First-principles data

[DFT (PBEsol)] monoclinic CaZrCo4Si4 (No. 12), neutral Si vacancy defect (site 1 of 2), 30 atoms per supercell: N(E) within ~0.4 eV of EF = 0.664 states/eV per atom
[PBEsol+D3(BJ)] Si2CGe (R3m): N(E) within ~0.4 eV of EF = 0.116 states/eV per atom
[DFT (PBEsol)] hexagonal Ta5NbN6 (No. 189): N(E) within ~0.4 eV of EF = 0.114 states/eV per atom
[DFT (PBEsol)] PdSe2 (Pa-3): N(E) within ~0.4 eV of EF = 0.562 states/eV per atom